Q: What does RPA+rSE@PBEsol//r²SCAN+rVV10 give for GaMe3 adsorbed on hydroxylated monoclinic HfO2(-111), with 2.3 terminal OH and 2.3 bridging OH per nm² (coverage 0.76 per nm², intact) (remark: not checked against measurements)?
A: The ΔE_ads (negative means binding) is -1.33 eV.

Q: What does r2SCAN give for Ru segregated at the Σ5 (210)[001] symmetric tilt grain boundary in fcc Ir (substituting on the most open Ir site, one solute atom per 0.83 nm²) (remark: this method missed its lab check)?
A: The solute binding energy relative to a substitutional site in bulk Ir, negative if bound is 0.21 eV.

Q: What does HSE06-D3(BJ)//r²SCAN+rVV10 give for the reaction CoCp2 → C10H9Co* + H* (by C-H scission; CoCp2 = bis(cyclopentadienyl)cobalt) on Cu2O(100) with 5.6 bridging OH per nm² (a model of copper's native oxide) (1.43 nm² cell) (remark: not checked against measurements)?
A: The ΔE, separated reactants → adsorbed products, annealed surface is -0.85 eV.

Task: estimate the HSE06-D3//r²SCAN+rVV10 result for Si3H8 bound to hydroxylated α-Al2O3(0001), areal density of bridging OH 15.3/nm² (coverage 0.73 per nm², intact) (remark: not checked against measurements).
Answer: ΔE_ads (negative means binding) -0.65 eV